Within LDA, a neutral Ni vacancy (9-fold site) in Ni2Al5 (P63/mmc) (28-atom cell) is found to have a density of states within about 0.4 eV of the Fermi energy of 0.380 states/eV per atom.

Within r2SCAN, molybdenum at the tantalum position (Mo_Ta) (next to 6 Si, 2 Ta and 4 W) in Ta2WTiSi4 (Pmm2) (1 of 8 replaced) is found to have a density of states within about 0.4 eV of the Fermi energy of 0.435 states/eV per atom.

Within revPBE, a neutral lanthanum monovacancy (V_La) in LaAu2 (Imma) (supercell of 24 atoms) is found to have a density of states within about 0.4 eV of the Fermi energy of 0.665 states/eV per atom.

Within r2SCAN, carbon at the nitrogen position (C_N) (next to 5 Ta and 1 W) in Ta3W2Cr3N4 (P4mm) (dopant: C, 25%) is found to have a density of states within about 0.4 eV of the Fermi energy of 0.346 states/eV per atom.

Within r2SCAN, a neutral Pt vacancy (site 1 of 3) in ZrPt3Si4 (Pm) (32-atom cell) is found to have a density of states within about 0.4 eV of the Fermi energy of 0.353 states/eV per atom.

HfTiC2 (R-3m) was studied in r2SCAN+rVV10, where its density of states within about 0.4 eV of the Fermi energy equals 0.138 states/eV per atom.

Within r2SCAN, cobalt at the silicon position (Co_Si) (site 1 of 8) in Ge2Si4C (Cm) (1 of 16 replaced) is found to have a density of states within about 0.4 eV of the Fermi energy of 0.128 states/eV per atom.

face-centered cubic In was studied in r2SCAN, where its density of states within about 0.4 eV of the Fermi energy equals 0.423 states/eV per atom.

Gallium at the aluminum position (Ga_Al) in RuAl (P4/mmm) (doped with 25% gallium and biaxially strained by +3% in the (001) plane) was studied in revTPSS, where its density of states within about 0.4 eV of the Fermi energy equals 0.755 states/eV per atom.

ordered W0.5Mo0.5GeSi (Amm2) was studied in PBE, where its density of states within about 0.4 eV of the Fermi energy equals 0.203 states/eV per atom.

Within LDA, PdNiSi (P-62m) is found to have a density of states within about 0.4 eV of the Fermi energy of 0.280 states/eV per atom.

Within r2SCAN, Cl substituting for B (next to 4 Hf and 2 Ta) in HfTaB2 (P4/mmm) (1 in 16) is found to have a density of states within about 0.4 eV of the Fermi energy of 0.266 states/eV per atom.

Within PBEsol, carbon at the oxygen position (C_O) in Hf6O (P-31c) (dopant: C, 25%) is found to have a density of states within about 0.4 eV of the Fermi energy of 0.625 states/eV per atom.

TaNbMoP3 (R3) was studied in PBEsol, where its density of states within about 0.4 eV of the Fermi energy equals 0.376 states/eV per atom.

A neutral S vacancy in Cd2SSe (R-3m) (28-atom cell) was studied in PBE+D3, where its density of states within about 0.4 eV of the Fermi energy equals 0.125 states/eV per atom.

Within vdW-DF-cx, Cu2In2HfSnO8 (Imm2) is found to have a density of states within about 0.4 eV of the Fermi energy of 0.312 states/eV per atom, a spin polarization around the Fermi energy of -29.80 % and a largest atomic spin magnetic moment of 0.145 μ_B.

Within optB86b-vdW, Sb substituting for Sn in Ti2CSn MAX phase (P63/mmc) (under +1.6% of biaxial strain in the (0001) plane (on the ordered crystal's own axes), 1 in 8) is found to have a density of states within about 0.4 eV of the Fermi energy of 0.517 states/eV per atom.

LaNdH6 (R-3m) was studied in PBE (remark: doubtful), where its density of states within about 0.4 eV of the Fermi energy equals 0.294 states/eV per atom and its spin polarization around the Fermi energy equals 90.62 %.

MoZn7 (Fm-3m) was studied in PBE, where its density of states within about 0.4 eV of the Fermi energy equals 0.274 states/eV per atom.

Within PBE+D3(BJ), a neutral platinum antisite on the tellurium site (Pt_Te) (site 2 of 3) in ordered PtSe1.25Te0.75 (P3m1) (supercell of 36 atoms) is found to have a density of states within about 0.4 eV of the Fermi energy of 0.309 states/eV per atom.

Within PBE, antimony at the silicon position (Sb_Si) in FeB-type TiSi (Pnma) (dopant: Sb, 25%) is found to have a density of states within about 0.4 eV of the Fermi energy of 0.523 states/eV per atom.

A neutral N vacancy (next to 5 Ta) in Ta5NbC3N3 (Imm2) (36-atom cell) was studied in PBEsol, where its density of states within about 0.4 eV of the Fermi energy equals 0.332 states/eV per atom.

FeB-type ZrSi was studied in PBEsol, where its density of states within about 0.4 eV of the Fermi energy equals 0.310 states/eV per atom.

Within optB86b-vdW, zirconium at the titanium position (Zr_Ti) in Ti6Ir7Al16 (Fm-3m) (1 of 6 replaced) is found to have a density of states within about 0.4 eV of the Fermi energy of 0.470 states/eV per atom.

Within LDA, RhCu3 (Cmmm) is found to have a density of states within about 0.4 eV of the Fermi energy of 0.669 states/eV per atom.

Within PBE, a neutral boron interstitial defect (B_i) in MoN (P63/mmc) (supercell of 32 atoms) is found to have a density of states within about 0.4 eV of the Fermi energy of 0.450 states/eV per atom.

Within r2SCAN, a neutral titanium monovacancy (V_Ti) in TiSe (Pnma) (supercell of 32 atoms) is found to have a density of states within about 0.4 eV of the Fermi energy of 0.659 states/eV per atom.

Within r2SCAN, silicon at the aluminum position (Si_Al) (12-fold site) in Pt3Zn3Al2 (Pm) (1 of 8 replaced) is found to have a density of states within about 0.4 eV of the Fermi energy of 0.270 states/eV per atom.

Within r2SCAN, Li4Au2GaPb (R3m) is found to have a density of states within about 0.4 eV of the Fermi energy of 0.276 states/eV per atom.

LaRu3Si2 (P6/mmm) was studied in PBE (remark: doubtful), where its density of states within about 0.4 eV of the Fermi energy equals 0.843 states/eV per atom.

Within PBE, a neutral silver monovacancy (V_Ag) (next to 8 Ag, 2 In and 2 Sn) in Ag6InSn (P4/mmm) (supercell of 32 atoms) (remark: doubtful) is found to have a density of states within about 0.4 eV of the Fermi energy of 0.287 states/eV per atom.

Within r2SCAN, S (Pm-3m) is found to have a density of states within about 0.4 eV of the Fermi energy of 0.442 states/eV per atom.